First-principles data

Cu<sub>5</sub>Mg<sub>3</sub>S<sub>7</sub>Se in P3m1
functional: optB88-vdW
remark: doubtful: it includes the strain energy of another functional's geometry
formation energy: -0.73 eV per atom

shandite-type In<sub>2</sub>Ni<sub>3</sub>S<sub>2</sub>
functional: LDA
formation energy: -0.54 eV per atom